DFT (r2SCAN) gives anatase TiO2 (I41/amd) with Sn on 6.25% of the Ti sites (1.8×10²¹ cm⁻³) (periodic array of neutral dopants, at the undoped r2SCAN lattice, site symmetry -42m) (remark: not checked against measurements) a mean radius R_1 of the first coordination shell of Sn of 2.023 angstrom, a shortest distance from Sn to an atom in its first coordination shell of 2.002 angstrom, a max. Sn NN distance of 2.064 angstrom, an off-centre displacement of tin of 0.00 angstrom and an average nearest-neighbor distance of the replaced atom in the undoped crystal of 1.951 angstrom.